Formula  Symmetry  Method  Result
tetragonal BaIr2GeAs  I4mm  r²SCAN  ħω_p 3.60 eV; rms electron group velocity at EF 5.10 ×10⁵ m/s; electrical resistivity times electron MFP 20.8 ×10⁻¹⁶ Ω m²; smallest intraband plasma frequency 3.03 eV; maximum plasma frequency 3.85 eV; figure of merit ρλ along the optimal transport axis 18.5 ×10⁻¹⁶ Ω m²
tetragonal Zr5IrCu4  P4/mmm  r²SCAN  ħω_p 3.25 eV; rms electron group velocity at EF 3.44 ×10⁵ m/s; electrical resistivity times electron MFP 17.3 ×10⁻¹⁶ Ω m²; smallest intraband plasma frequency 1.17 eV; maximum plasma frequency 3.89 eV; figure of merit ρλ along the optimal transport axis 12.2 ×10⁻¹⁶ Ω m²
orthorhombic Ca3Bi2F  Pnma  r²SCAN+rVV10  ħω_p 3.37 eV; rms electron group velocity at EF 9.07 ×10⁵ m/s; electrical resistivity times electron MFP 40.1 ×10⁻¹⁶ Ω m²; smallest intraband plasma frequency 0.15 eV; maximum plasma frequency 5.82 eV; figure of merit ρλ along the optimal transport axis 13.4 ×10⁻¹⁶ Ω m²
tetragonal Ca2NiPd3As4  P-4m2  r²SCAN  ħω_p 4.07 eV; rms electron group velocity at EF 5.17 ×10⁵ m/s; electrical resistivity times electron MFP 16.7 ×10⁻¹⁶ Ω m²; smallest intraband plasma frequency 3.33 eV; maximum plasma frequency 4.39 eV; figure of merit ρλ along the optimal transport axis 14.0 ×10⁻¹⁶ Ω m²
orthorhombic BiMgO3  Pnma  r²SCAN  ħω_p 1.49 eV; rms electron group velocity at EF 2.19 ×10⁵ m/s; electrical resistivity times electron MFP 52.0 ×10⁻¹⁶ Ω m²; smallest intraband plasma frequency 0.73 eV; maximum plasma frequency 2.15 eV; figure of merit ρλ along the optimal transport axis 26.3 ×10⁻¹⁶ Ω m²
hexagonal Mg2NbB6  P6/mmm  r²SCAN  ħω_p 4.27 eV; rms electron group velocity at EF 6.64 ×10⁵ m/s; electrical resistivity times electron MFP 18.7 ×10⁻¹⁶ Ω m²; smallest intraband plasma frequency 1.95 eV; maximum plasma frequency 6.86 eV; figure of merit ρλ along the optimal transport axis 7.55 ×10⁻¹⁶ Ω m²
rhombohedral Mg4Au2Ga  R-3m  r²SCAN  ħω_p 6.33 eV; rms electron group velocity at EF 9.46 ×10⁵ m/s; electrical resistivity times electron MFP 12.2 ×10⁻¹⁶ Ω m²; smallest intraband plasma frequency 5.53 eV; maximum plasma frequency 6.70 eV; figure of merit ρλ along the optimal transport axis 11.0 ×10⁻¹⁶ Ω m²
orthorhombic Y2RuRhZn  Imm2  r²SCAN  ħω_p 3.72 eV; rms electron group velocity at EF 4.56 ×10⁵ m/s; electrical resistivity times electron MFP 17.8 ×10⁻¹⁶ Ω m²; smallest intraband plasma frequency 3.62 eV; maximum plasma frequency 3.77 eV; figure of merit ρλ along the optimal transport axis 16.5 ×10⁻¹⁶ Ω m²
BaPtSb  P-6m2  r²SCAN+rVV10  ħω_p 4.37 eV; rms electron group velocity at EF 6.04 ×10⁵ m/s; electrical resistivity times electron MFP 17.9 ×10⁻¹⁶ Ω m²; smallest intraband plasma frequency 1.66 eV; maximum plasma frequency 5.23 eV; figure of merit ρλ along the optimal transport axis 13.2 ×10⁻¹⁶ Ω m²
tetragonal TaNb2V  P4/mmm  r²SCAN  ħω_p 5.17 eV; rms electron group velocity at EF 3.61 ×10⁵ m/s; electrical resistivity times electron MFP 7.50 ×10⁻¹⁶ Ω m²; smallest intraband plasma frequency 4.35 eV; maximum plasma frequency 5.53 eV; figure of merit ρλ along the optimal transport axis 6.42 ×10⁻¹⁶ Ω m²
monoclinic CuAg2In4  C2/m  r²SCAN  ħω_p 7.23 eV; rms electron group velocity at EF 10.9 ×10⁵ m/s; electrical resistivity times electron MFP 10.9 ×10⁻¹⁶ Ω m²; smallest intraband plasma frequency 6.35 eV; maximum plasma frequency 7.64 eV; figure of merit ρλ along the optimal transport axis 10.1 ×10⁻¹⁶ Ω m²
W3Cr4  I4/mmm  r²SCAN  ħω_p 3.48 eV; rms electron group velocity at EF 5.16 ×10⁵ m/s; electrical resistivity times electron MFP 22.2 ×10⁻¹⁶ Ω m²; smallest intraband plasma frequency 2.68 eV; maximum plasma frequency 3.82 eV; figure of merit ρλ along the optimal transport axis 18.4 ×10⁻¹⁶ Ω m²
tetragonal Ba2RuAuN  P4/mmm  r²SCAN+rVV10  ħω_p 4.19 eV; rms electron group velocity at EF 6.47 ×10⁵ m/s; electrical resistivity times electron MFP 19.0 ×10⁻¹⁶ Ω m²; smallest intraband plasma frequency 2.61 eV; maximum plasma frequency 6.25 eV; figure of merit ρλ along the optimal transport axis 9.19 ×10⁻¹⁶ Ω m²
CoNi5Zn6  Cmmm  r²SCAN  ħω_p 4.53 eV; rms electron group velocity at EF 5.58 ×10⁵ m/s; electrical resistivity times electron MFP 14.2 ×10⁻¹⁶ Ω m²; smallest intraband plasma frequency 3.64 eV; maximum plasma frequency 5.38 eV; figure of merit ρλ along the optimal transport axis 9.81 ×10⁻¹⁶ Ω m²
monoclinic Sr2YPtO6  P21/c  r²SCAN  ħω_p 1.35 eV; rms electron group velocity at EF 1.47 ×10⁵ m/s; electrical resistivity times electron MFP 42.4 ×10⁻¹⁶ Ω m²; smallest intraband plasma frequency 1.26 eV; maximum plasma frequency 1.44 eV; figure of merit ρλ along the optimal transport axis 37.7 ×10⁻¹⁶ Ω m²
tetragonal Ca2RuRhGe2  P-4m2  r²SCAN  ħω_p 2.70 eV; rms electron group velocity at EF 3.30 ×10⁵ m/s; electrical resistivity times electron MFP 23.9 ×10⁻¹⁶ Ω m²; smallest intraband plasma frequency 1.83 eV; maximum plasma frequency 3.04 eV; figure of merit ρλ along the optimal transport axis 19.9 ×10⁻¹⁶ Ω m²
BaAgIn2Sn  I4mm  r²SCAN  ħω_p 3.65 eV; rms electron group velocity at EF 8.01 ×10⁵ m/s; electrical resistivity times electron MFP 32.2 ×10⁻¹⁶ Ω m²; smallest intraband plasma frequency 1.69 eV; maximum plasma frequency 4.31 eV; figure of merit ρλ along the optimal transport axis 23.6 ×10⁻¹⁶ Ω m²
AgZn  Cmmm  r²SCAN  ħω_p 9.07 eV; rms electron group velocity at EF 14.3 ×10⁵ m/s; electrical resistivity times electron MFP 8.73 ×10⁻¹⁶ Ω m²; smallest intraband plasma frequency 8.92 eV; maximum plasma frequency 9.22 eV; figure of merit ρλ along the optimal transport axis 8.56 ×10⁻¹⁶ Ω m²
hexagonal TiNbCP  P63mc  r²SCAN  ħω_p 2.75 eV; rms electron group velocity at EF 4.31 ×10⁵ m/s; electrical resistivity times electron MFP 30.6 ×10⁻¹⁶ Ω m²; smallest intraband plasma frequency 2.71 eV; maximum plasma frequency 2.83 eV; figure of merit ρλ along the optimal transport axis 29.8 ×10⁻¹⁶ Ω m²
MoFeB  Pnma  r²SCAN  ħω_p 2.41 eV; rms electron group velocity at EF 2.16 ×10⁵ m/s; electrical resistivity times electron MFP 19.7 ×10⁻¹⁶ Ω m²; smallest intraband plasma frequency 2.27 eV; maximum plasma frequency 2.67 eV; figure of merit ρλ along the optimal transport axis 16.2 ×10⁻¹⁶ Ω m²
orthorhombic Dy3Pt2Ga9  Immm  r²SCAN  ħω_p 3.94 eV; rms electron group velocity at EF 6.19 ×10⁵ m/s; electrical resistivity times electron MFP 21.2 ×10⁻¹⁶ Ω m²; smallest intraband plasma frequency 2.77 eV; maximum plasma frequency 4.53 eV; figure of merit ρλ along the optimal transport axis 16.2 ×10⁻¹⁶ Ω m²
orthorhombic CaMg5Pt2  Immm  r²SCAN  ħω_p 5.31 eV; rms electron group velocity at EF 6.98 ×10⁵ m/s; electrical resistivity times electron MFP 13.4 ×10⁻¹⁶ Ω m²; smallest intraband plasma frequency 5.09 eV; maximum plasma frequency 5.42 eV; figure of merit ρλ along the optimal transport axis 12.7 ×10⁻¹⁶ Ω m²
rhombohedral ordered PtTe0.5Se0.5  R3m  r²SCAN+rVV10  ħω_p 5.93 eV; rms electron group velocity at EF 7.73 ×10⁵ m/s; electrical resistivity times electron MFP 11.2 ×10⁻¹⁶ Ω m²; smallest intraband plasma frequency 4.72 eV; maximum plasma frequency 6.45 eV; figure of merit ρλ along the optimal transport axis 9.59 ×10⁻¹⁶ Ω m²
tetragonal LaNiRuAs2  P4/nmm  r²SCAN  ħω_p 3.59 eV; rms electron group velocity at EF 3.53 ×10⁵ m/s; electrical resistivity times electron MFP 16.0 ×10⁻¹⁶ Ω m²; smallest intraband plasma frequency 2.77 eV; maximum plasma frequency 3.94 eV; figure of merit ρλ along the optimal transport axis 13.9 ×10⁻¹⁶ Ω m²
cubic BaIrZn3  Pm-3m  r²SCAN  ħω_p 4.57 eV; rms electron group velocity at EF 6.09 ×10⁵ m/s; electrical resistivity times electron MFP 16.6 ×10⁻¹⁶ Ω m²
tetragonal Y4ZrPd15  P4/mmm  r²SCAN  ħω_p 4.08 eV; rms electron group velocity at EF 6.48 ×10⁵ m/s; electrical resistivity times electron MFP 20.5 ×10⁻¹⁶ Ω m²; smallest intraband plasma frequency 4.05 eV; maximum plasma frequency 4.12 eV; figure of merit ρλ along the optimal transport axis 19.6 ×10⁻¹⁶ Ω m²
La3Rh9P2  P-3m1  r²SCAN  ħω_p 2.67 eV; rms electron group velocity at EF 2.80 ×10⁵ m/s; electrical resistivity times electron MFP 24.0 ×10⁻¹⁶ Ω m²; smallest intraband plasma frequency 2.31 eV; maximum plasma frequency 2.83 eV; figure of merit ρλ along the optimal transport axis 21.9 ×10⁻¹⁶ Ω m²
monoclinic IrV2S4  C2/m  r²SCAN  ħω_p 1.22 eV; rms electron group velocity at EF 1.87 ×10⁵ m/s; electrical resistivity times electron MFP 66.5 ×10⁻¹⁶ Ω m²; smallest intraband plasma frequency 1.12 eV; maximum plasma frequency 1.34 eV; figure of merit ρλ along the optimal transport axis 55.0 ×10⁻¹⁶ Ω m²
ZrTaPd4  Cmmm  r²SCAN  ħω_p 4.25 eV; rms electron group velocity at EF 5.98 ×10⁵ m/s; electrical resistivity times electron MFP 17.1 ×10⁻¹⁶ Ω m²; smallest intraband plasma frequency 3.81 eV; maximum plasma frequency 4.54 eV; figure of merit ρλ along the optimal transport axis 15.3 ×10⁻¹⁶ Ω m²
monoclinic Ca2ReN3  C2/c  r²SCAN  ħω_p 1.00 eV; rms electron group velocity at EF 2.42 ×10⁵ m/s; electrical resistivity times electron MFP 132 ×10⁻¹⁶ Ω m²; smallest intraband plasma frequency 0.70 eV; maximum plasma frequency 1.41 eV; figure of merit ρλ along the optimal transport axis 76.7 ×10⁻¹⁶ Ω m²
orthorhombic TaVW3  Cmcm  r²SCAN  ħω_p 6.41 eV; rms electron group velocity at EF 7.11 ×10⁵ m/s; electrical resistivity times electron MFP 9.44 ×10⁻¹⁶ Ω m²; smallest intraband plasma frequency 5.45 eV; maximum plasma frequency 7.14 eV; figure of merit ρλ along the optimal transport axis 7.75 ×10⁻¹⁶ Ω m²
orthorhombic LaIrAl4  Pmma  r²SCAN  ħω_p 2.27 eV; rms electron group velocity at EF 4.89 ×10⁵ m/s; electrical resistivity times electron MFP 49.9 ×10⁻¹⁶ Ω m²; smallest intraband plasma frequency 2.19 eV; maximum plasma frequency 2.40 eV; figure of merit ρλ along the optimal transport axis 45.4 ×10⁻¹⁶ Ω m²